Ir growth on Ir(100) by thermal ALD with sequential exposures to Ir(hexafluoroacetylacetonate)(CO)2 and N2H4, doses: 10 Pa for 2 s then 100 Pa for 10 s, with 5 s purges, hfac: hexafluoroacetylacetonate
functional: a mean-field microkinetic model on optB88-vdW//rev-vdW-DF2 (worse than guessing on published processes)
remark: this model missed its lab check; the model has no sink for the precursor's carbon, so any that stays limits growth; self-limited growth, with solid C favoured; the cycles swing, perhaps falsely, and their mean is taken
net Ir GPC at 300 °C: 0.20 atoms/nm²

thermal ALD recipe for IrSi (pulse order: IrH(PF3)4, SiCl4, H2) on IrSi(011) with Si surface termination (b < a < c cell), doses: 10 Pa for 2 s then 100 Pa for 10 s then 100 Pa for 10 s, with 5 s purges
functional: a mean-field microkinetic model on r²SCAN+rVV10//rev-vdW-DF2 (worse than guessing on published processes)
remark: this model missed its lab check; growth from the precursor alone may be false; saturation is unsure, as dense layers rebuild the surface; no growth of IrSi, with solid IrP2 favoured; that may be false, as this functional puts deposition too far uphill
net Ir GPC at 200 °C: 0.00 atoms/nm²
net Si GPC at 200 °C: -0.0056 atoms/nm²